First-principles data

[HSE] laurionite-type HPbOI, Sb_Pb center, 25% Sb doping: calculated widest gap near the Fermi level = 1.221 eV, calculated gap between filled and empty levels = 1.221 eV, net spin moment of the cell = 1 μB